Simulation summary

crystal	symmetry	case	theory	remark	result
interstitial H at the interfaces of Si3N4 on both polar surfaces of GaN	-	5.4 Å into the GaN from interface 2, the N face, (000-1), of GaN against Si3N4, bonded to 1 Ga + 1 N at charge +1, bonded to 3 Ga at charge -1	DFT-r2SCAN	one site in one model; one charge is only metastable; the H stays a proton, with its electrons on the stack's own atoms; the same calculation in HSE06 missed its lab check	thermodynamic charge transition level ε(+1/0) referenced to the GaN valence band maximum 2.78 eV
Ne–Cs pair (neutral atoms, isolated)	-	lowest-energy state found, zero impact parameter, as a function of c.m. collision energy	scalar-relativistic LDA	not checked against measurements	minimum interatomic separation R_min in a collision at 1000 eV 0.509 angstrom
amorphous InGaZnO4 of low density (5.24 g/cm³)	-	Zn atom (bonded to 4 O; 3.60 Å from the defect) at an O vacancy holding two H (charge 0; as two H on metals; the missing O was bonded to 1 In, 1 Ga and 1 Zn; nearest metals Ga at 1.7 Å, Zn at 1.8 Å, In at 2.7 Å, Zn at 2.8 Å and In at 3.5 Å)	LAK on r2SCAN geometries	such values missed their lab check; a learned potential made the glass	⁶⁷Zn quadrupole coupling constant (C_Q) 40.8 MHz
a-In-Zn-O (cation ratio In:Zn = 1:2)	-	O atom (bonded to 3 In and 1 Zn; to 2 In and 2 Zn without the defect; 3.84 Å from the defect) at an O vacancy holding one H (charge +1; as H on metal; the missing O was bonded to 1 In and 3 Zn; nearest metals Zn at 1.6 Å, Zn at 2.3 Å, In at 2.3 Å, Zn at 2.9 Å and Zn at 3.6 Å)	LAK on r2SCAN geometries	such values missed their lab check; a learned potential made the glass; includes a lasting rearrangement of the glass	¹⁷O quadrupole coupling C_Q (eQV_zz/h) 2.10 MHz
gaseous ZrF(OH)2⁻	-	singlet, anion of: fluorodihydroxozirconium	ωB97X-D3(BJ)	-	zirconium–fluorine distance 1.962 angstrom; min. Zr-O distance (centre to ligand) 1.979 angstrom; longest Zr–O distance from the central atom to a ligand 1.992 angstrom; minimum F-Zr-O angle 117 deg; largest F–Zr–O bond angle 120 deg; angle subtended at Zr by two O atoms 122 deg
dried amorphous SiO2, with strained, exposed Si and 1.4 free OH per nm²	-	SiCl4 adsorbed, 1.45 nm² cell, gas at 10 Pa	transition-state theory on ωB97M-V//r2SCAN+rVV10	not checked against measurements; one patch of a glass that a learned potential made; the slab has a lower form	log10(θ) at adsorption-desorption equilibrium for the intact molecule, 250 °C, reactions ignored -6.8
clean TiN(100)	-	bis(ethylcyclopentadienyl)ruthenium adsorbed on a full inhibitor layer of ethanol (bound by EtOH → C2H5O* + ½ H2; 6.7 per nm²), slab cell with a surface area of 1.78 nm²	transition-state theory on optB88-vdW//r2SCAN+rVV10	not checked against measurements; with estimated vibrations	log10 of the molecular desorption rate constant in s⁻¹ at 150 °C 9.8; log10 of the molecular desorption rate constant in s⁻¹ at 250 °C 11.4; log10 of the molecular desorption rate constant in s⁻¹ at 350 °C 12.5
the gas-phase dissociation GaH2(NH2) → GaH2 + NH2	-	-	ωB97M-V//ωB97X-D3(BJ)	not checked against measurements	BDE at 0 K 3.96 eV
Cu(111) (clean surface)	-	reaction HfCl4 → HfCl3* + Cl* at a full inhibitor layer of CF3COOH (bound by CF3COOH → C2O2F3* + ½ H2; 6.1 per nm²), surface cell area 1.48 nm², p = 10 Pa	transition-state theory on optB88-vdW//r2SCAN+rVV10	not checked against measurements; the inhibitors move aside, over an unknown barrier; the top may be a constrained point on the way into the layer; with estimated vibrations	decadic logarithm of the rate coefficient in s⁻¹ for reaction out of the adsorbed state at 250 °C -6.8
HF-promoted aqueous-phase hydrolysis of the Si-O linkage in the Si(OSiH3)2F-OSiH3 cluster representing SiO2	-	3 additional explicit water molecules, 1 M etchant, associative pathway, not the lowest path found	LC-ωPBE-D3(BJ)/SMD//B3LYP-D4	this method missed its lab check	Gibbs energy of activation at 25 °C taken as the largest increase from the reactants or any preceding minimum 68.0 kJ mol⁻¹
amorphous In-Ga-Zn oxide (In:Ga:Zn = 2:1:1)	-	O atom (bonded to 2 In, 1 Ga and 1 Zn; 3.71 Å from the defect) at interstitial H (charge -1; as H on metal; nearest metals In at 1.9 Å, In at 1.9 Å, In at 2.9 Å, Zn at 3.3 Å and Ga at 3.4 Å)	LAK on r2SCAN geometries	such values missed their lab check; a learned potential made the glass; usually not the lowest form at this charge	¹⁷O quadrupole coupling C_Q (eQV_zz/h) 3.01 MHz
Ti–Tc pair (neutral atoms, isolated)	-	lowest state found, a positive value means Tc is the positive end of the dipole	scalar-relativistic r2SCAN	-	electric dipole moment at an internuclear distance of 1.2 Å -3.05 D; electric dipole moment at an internuclear distance of 1.3 Å -2.69 D; electric dipole moment at an internuclear distance of 1.4 Å -2.13 D; electric dipole moment at an internuclear distance of 1.5 Å -1.62 D; electric dipole moment at an internuclear distance of 1.6 Å -1.26 D; electric dipole moment at an internuclear distance of 1.8 Å -1.01 D
Bi3Se4	R-3m	r2SCAN-relaxed structure	r2SCAN+SOC + Boltzmann transport with a constant mean free path	the same calculation in r2SCAN missed its lab check; without dispersion, so weakly bound layers or chains may lie too far apart; so anisotropic that a polycrystal's value can lie far from the mean	single-band carrier concentration at 295 K from the absolute value of the mean R_H 0.829 ×10²² cm⁻³; Hall mobility per nm of mean free path at 295 K 1.97 cm2/V·s
protolytic equilibrium [Sb(C2H4NO2)(OH)2(H2O)] ⇌ [Sb(C2H4NO2)(OH)3]⁻ + H⁺ in aqueous medium	-	ligand, in any protonation state: glycinate	DLPNO-CCSD(T)/CBS//B3LYP-D4 plus ωB97M-V/SMD solvation with no outer waters and a literature proton hydration energy	the same calculation in ωB97M-V/SMD missed its lab check; the method's mean absolute error on like measurements is 4.4 log units	acid ionization constant (pK_a) at 25 °C 9.4
polar o-ZrO2 co-doped on the cation sublattice with Y (6.25%) and Ta (6.25%)	-	(001) film, biaxial strain ε = -2%, one Zr28Y2Ta2O64 quasirandom cell, lowest-lying unconstrained +P to −P path found, 32 f.u.	r2SCAN+rVV10	not checked against measurements	ΔE_sw (switching barrier) 30.1 meV per formula unit
F adsorbed on clean W(110), coverage 10.6 nm⁻²	-	removal of one surface atom as WF4(g), A = 0.85 nm² per surface cell	r2SCAN+rVV10	not checked against measurements; an upper bound	minimum removal energy over the sites sampled, any ligands coming from the surface 7.51 eV